Computed values

HSE06 gives Ga3MgSr2 in No. 8 a density of 4.42 g/cm3 and a ΔE vs. competing phases of 30 meV per atom.
PBEsol gives HfYN2 in No. 166 a bulk modulus of 226 GPa.
r2SCAN predicts that the (121) surface of CaIrO3 in Pnma has a surface energy of 1.53 J/m^2.
r2SCAN predicts that Tutton salt Cs2Mg(SeO4)2·6H2O has a bulk modulus of 24 GPa.
HSE06 predicts that ZnC6O3NH14Cl in No. 2 has a calculated Eg of 6.54 eV.
r2SCAN gives Bi2Sc3S in No. 164 a volume per atom of 23.6 Å³/atom.
r2SCAN gives an isolated Sn impurity in Ir4Fe in No. 87 a ΔH_sol(Sn) of 0.47 eV, a solution energy of Sn referenced to its chemical potential at saturation of 0.95 eV and a change in crystal volume on incorporating a single tin impurity of 7.2 Å3.
a search for surface states (r²SCAN+rVV10) predicts that ordered In0.5Ga0.5Br2 in No. 13 (remark: may differ on a face or cut of like energy) has a calculated in-gap extent of unoccupied surface states below the bulk CBM of 0.00 eV, a calculated energy by which filled surface states extend into the bandgap of 0.00 eV and a calculated combined extension of occupied and unoccupied surface states into the gap of 0.00 eV.
r2SCAN predicts that the (10-10) surface of Hf3Zr2Ge3 in P63/mcm has a vacuum work function of 4.23 eV.
r2SCAN predicts that Co3Fe2Si in No. 164 has a Wulff-averaged surface energy of 2.518 J/m^2, a flatness of the equilibrium crystal shape of 1.02, an elongation of the equilibrium crystal shape of 1, a Wadell sphericity of the Wulff polyhedron of 0.94 and a nanoparticle formation energy (size 5 nm) of -0.112 eV per atom.
the study of doping limits (r²SCAN+rVV10, against HSE06's band edges) predicts that In2MgSe2S2 in No. 166 has an n-type doping limit below the CBM of -0.21 eV, a VBM-referenced Fermi energy at the hole-doping limit of 1.48 eV and a larger of the doping-limit offsets EC − E_lim(n) and E_lim(p) − EV of 1.48 eV.
r2SCAN gives Bi2PbO6 in No. 136 a density of 8.92 g/cm3, a ΔE vs. competing phases of 61 meV per atom, an energy of cohesion of 3.71 eV per atom and a Fermi-level density of states of 0.30 per eV per atom.
r²SCAN+rVV10 predicts that the (102) surface plane of C6ON4 in No. 14 has a surface energy of 0.16 J/m^2.
HSE06 gives tetragonal WBaO4 (carriers: holes) a hole mass mh along the lowest-mass direction with the HSE06 hybrid functional of 4.70 m_0, a mh* in the heaviest direction (HSE06) of 9.23 m_0, an assured hole density-of-states effective mass (HSE06) of 4.21 m_0, a valence band complexity factor Nv*K* from HSE06 of 1.1, an assured p-type complexity factor at the HSE06 level of 1.1 and a minimum same-k energy spacing between the topmost valence band and the next near the valence band maximum in HSE06 of 0.03 eV.
r2SCAN gives the (101) surface plane of SnCuZr in No. 62 (remark: on (101), next to Cu, Sn and Zr) an E_ads(dissociated H2, adjacent fragments, r2SCAN) of -1.28 eV.
r²SCAN+rVV10 predicts that ordered Mg0.8Zn0.2Se in No. 160 has a volume per atom of 25.2 Å³/atom.
r2SCAN gives the (021) surface plane of RhSc7La8O24 in No. 2 a surface energy of 1.28 J/m^2.
r2SCAN gives La2Cu2Al in Immm a volume per atom of 22.5 Å³/atom.
the study of adsorption in HSE06 (starting from r²SCAN's structures) predicts that the (10-1) surface plane of Ta2S3 in No. 11 has a DFT-HSE06 adsorption energy of atomic oxygen of 0.255 eV.
r2SCAN gives SnFeMn6N2 in No. 123 a bulk modulus of 125 GPa.
r2SCAN predicts that the (101) surface plane of AlCd2AgO4 in No. 121 has a surface energy of 0.98 J/m^2.
r2SCAN gives M-TaNdO4 (remark: 4f levels left out) a calculated Eg of 4.62 eV.
r²SCAN+rVV10 predicts that MgCuO2 in No. 12 has an elastic shear modulus of 83 GPa and a Young's modulus of 212 GPa.
HSE06+D3 gives GaCdSbTe in No. 160 a magnetization M of 0.00 μB per atom.
r2SCAN predicts that Ni5Ir in C2/m has a volume per atom of 11.3 Å³/atom.
a search for surface states (r²SCAN) gives Hg2GeO4 in No. 62 (remark: may differ on a face or cut of like energy) a calculated in-gap extent of unoccupied surface states below the bulk CBM of 0.00 eV, a calculated energy by which filled surface states extend into the bandgap of 0.03 eV and a calculated combined extension of occupied and unoccupied surface states into the gap of 0.03 eV.
r2SCAN predicts that AgPd2Mg in No. 225 has a calculated Eg of 0.00 eV.
HSE06 predicts that AgS2O6F2 in No. 14 has a calculated Eg (direct) of 2.30 eV.
r2SCAN predicts that the (11-1) surface plane of high-temperature LaBO3 has a VBM depth below vacuum of 6.07 eV.
r2SCAN gives ordered CuGaTe1.5S0.5 in No. 5 an enthalpy of formation of -0.41 eV per atom.
derived from HSE06, and from a hydrogen-like model (on r²SCAN+rVV10's band mass), and from the study of a defect (r²SCAN+rVV10, against HSE06's band edges) predicts that a carbon atom occupying an arsenic lattice site in Ga2Sr3As4 in No. 15 has an ionized C impurity formation energy for EF at the top of the valence band of 2.98 eV.
r2SCAN gives the (113) surface of Tb2Pd5Ge2 in P4/mmm a surface energy of 1.35 J/m^2.